crystal  symmetry  case  method  mean electron mass [electron masses]
wurtzite SiGe  -  -  DFT-LDA  0.27
Ge1 O6 Sn1 Zn2  R3  +0.8% isotropic strain within the (0001) plane  vdW-DF-cx  0.20